DFT results

compound & case & theory & remark & result \\
\hline
a-Si$_3$N$_4$ surface bearing 4.3 NH$_2$ groups and 4.3 NH groups per nm² & reaction N-H* + Mo(MeCp)(CO)2(NO) → N-Mo(CO)2(NO)* + MeCpH (Mo(MeCp)(CO)2(NO) = dicarbonyl(methylcyclopentadienyl)(nitrosyl)molybdenum) at a full inhibitor layer of acetic acid (bound by AcOH + NH2* → C2H3O2* + NH3; 4.3 per nm²), 10 Pa gas pressure, 1.16 nm² cell & transition-state theory on ωB97M-V//r2SCAN+rVV10 & not checked against measurements; its edge-sharing tetrahedra may be unusually reactive; one patch of a glass that a learned potential made; the slab has a lower form; with estimated vibrations & base-10 logarithm of the unimolecular rate constant from the adsorbed state in s⁻¹ at 250 °C -15.7 \\
amorphous Ta2O5 with 4.7 OH per nm² & reaction HfCp2Cl2 → HfC10H10Cl* + Cl* (HfCp2Cl2 = dichlorobis(cyclopentadienyl)hafnium), 1.27 nm² cell, gas at 10 Pa & transition-state theory on HSE06-D3(BJ)//r2SCAN+rVV10 & r2SCAN+rVV10 missed its lab check on sticking probabilities; one patch of a glass that a learned potential made; the slab has a lower form; with estimated vibrations & base-10 logarithm of the unimolecular rate constant from the adsorbed state in s⁻¹ at 250 °C 4.1 \\
bare TiN(100) surface & reaction [C5H9O2]* + Ru(tmm)(CO)3 → [C5H9O2]Ru(tmm)(CO)2* + CO (Ru(tmm)(CO)3 = tricarbonyl(trimethylenemethane)ruthenium) at a full inhibitor layer of pivalic acid (bound by tBuCOOH → C5H9O2* + ½ H2; 3.9 per nm²), less one molecule per cell,, 10 Pa gas pressure, 1.78 nm² cell & transition-state theory on optB88-vdW//r2SCAN+rVV10 & not checked against measurements; from a constrained structure, not a true saddle; with estimated vibrations & base-10 logarithm of the unimolecular rate constant from the adsorbed state in s⁻¹ at 250 °C -43.6 \\
amorphous HfO$_2$ surface bearing 6.7 OH groups per nm² & reaction O-[C4H12NSi]* + HfI4 → O-HfI3* + [C4H12NSi]I at a full inhibitor layer of bis(dimethylamino)dimethylsilane (bound by SiMe2(NMe2)2 + H* → SiC4H12N* + C2H7N; 1.7 per nm²), less one molecule per cell,, 10 Pa gas pressure, 1.19 nm² cell & transition-state theory on ωB97M-V//r2SCAN+rVV10 & not checked against measurements; one patch of a glass that a learned potential made; with estimated vibrations & base-10 logarithm of the unimolecular rate constant from the adsorbed state in s⁻¹ at 250 °C -1.2 \\
amorphous Al2O3 with 7.2 OH per nm² & reaction O-[C3H9Si]* + MoOCl4 → O-MoOCl3* + [C3H9Si]Cl at a full inhibitor layer of (dimethylamino)trimethylsilane (bound by SiMe3(NMe2) + H* → SiC3H9* + C2H7N; 2.7 per nm²), less one molecule per cell,, 1.11 nm² cell, gas at 10 Pa & transition-state theory on rev-vdW-DF2//r2SCAN+rVV10 & not checked against measurements; one patch of a glass that a learned potential made; the slab has a lower form; with estimated vibrations & base-10 logarithm of the unimolecular rate constant from the adsorbed state in s⁻¹ at 400 °C 5.0 \\
amorphous SiO$_2$ surface bearing 4.1 OH groups per nm² & reaction O-[C4H12NSi]* + Hf(OiPr)4 → O-Hf(OiPr)3* + [C4H12NSi]OiPr (Hf(OiPr)4 = tetraisopropoxohafnium) at a full inhibitor layer of bis(dimethylamino)dimethylsilane (bound by SiMe2(NMe2)2 + H* → SiC4H12N* + C2H7N; 2.1 per nm²), 10 Pa gas pressure, 1.45 nm² cell & transition-state theory on HSE06-D3(BJ)//r2SCAN+rVV10 & not checked against measurements; an unconfirmed saddle; one patch of a glass that a learned potential made; the slab has a lower form; with estimated vibrations & base-10 logarithm of the unimolecular rate constant from the adsorbed state in s⁻¹ at 250 °C -5.1 \\
clean W(110) surface & reaction [C8H20NSi]* + HfCp(NMe2)3 → NMe2* + [C8H20NSi]Hf(C5H5)(NMe2)2* (HfCp(NMe2)3 = (cyclopentadienyl)tris(dimethylamido)hafnium) at a full inhibitor layer of butyl(dimethylamino)dimethylsilane (bound by SiMe2(nBu)(NMe2) → SiC8H20N* + ½ H2; 2.0 per nm²), less one molecule per cell,, 10 Pa gas pressure, 1.48 nm² cell & transition-state theory on rev-vdW-DF2//r2SCAN+rVV10 & not checked against measurements; with estimated vibrations & base-10 logarithm of the unimolecular rate constant from the adsorbed state in s⁻¹ at 250 °C -13.2 \\
clean Cu(111) surface & reaction Ru(EtCp)2 → Ru(EtCp)* + EtCp* (Ru(EtCp)2 = bis(ethylcyclopentadienyl)ruthenium) at a full inhibitor layer of 1-octanethiol (bound by OctSH → C8H17S* + ½ H2; 6.1 per nm²), less one molecule per cell,, 10 Pa gas pressure, 1.48 nm² cell & transition-state theory on rev-vdW-DF2//r2SCAN+rVV10 & not checked against measurements; from a constrained structure, not a true saddle; the inhibitors move aside, over an unknown barrier; with estimated vibrations & base-10 logarithm of the unimolecular rate constant from the adsorbed state in s⁻¹ at 250 °C -46.7 \\
bare Co(0001) & reaction MoO2Cl2 → MoO2Cl* + Cl* at a full inhibitor layer of aniline (bound by aniline → C6H6N* + ½ H2; 2.0 per nm²), less one molecule per cell,, 1.47 nm² cell, gas at 10 Pa & transition-state theory on rev-vdW-DF2//r2SCAN+rVV10 & not checked against measurements; from a constrained structure, not a true saddle; with estimated vibrations & base-10 logarithm of the unimolecular rate constant from the adsorbed state in s⁻¹ at 400 °C 10.6 \\
amorphous TiO$_2$ surface bearing 4.1 OH groups per nm² & reaction SiMe2(NMe2)2 → SiMe2(NMe2)* + NMe2* (SiMe2(NMe2)2 = bis(dimethylamino)dimethylsilane), 10 Pa gas pressure, 1.46 nm² cell & transition-state theory on ωB97M-V//r2SCAN+rVV10 & r2SCAN+rVV10 missed its lab check on sticking probabilities; a lower path may exist; one patch of a glass that a learned potential made; with estimated vibrations & base-10 logarithm of the unimolecular rate constant from the adsorbed state in s⁻¹ at 250 °C 1.2 \\
clean Ru(0001) surface & reaction HfCl4 → HfCl3* + Cl* at a full inhibitor layer of ethanol (bound by EtOH → C2H5O* + ½ H2; 5.7 per nm²), 10 Pa gas pressure, 1.57 nm² cell & transition-state theory on rev-vdW-DF2//r2SCAN+rVV10 & not checked against measurements; a higher saddle may lie on the way; from a constrained structure, not a true saddle; the inhibitors move aside, over an unknown barrier; the top may be a constrained point on the way into the layer; with estimated vibrations & base-10 logarithm of the unimolecular rate constant from the adsorbed state in s⁻¹ at 250 °C 7.4 \\
clean Mo(110) surface & reaction AlEt3 → AlEt2* + Et* (AlEt3 = triethylaluminium) at a full inhibitor layer of aniline (bound by aniline → C6H6N* + ½ H2; 2.6 per nm²), 10 Pa gas pressure, 1.54 nm² cell & transition-state theory on optB88-vdW//r2SCAN+rVV10 & not checked against measurements; an upper limit; from a constrained structure, not a true saddle; the inhibitors move aside, over an unknown barrier; the true top may be higher; with estimated vibrations & base-10 logarithm of the unimolecular rate constant from the adsorbed state in s⁻¹ at 250 °C -17.8 \\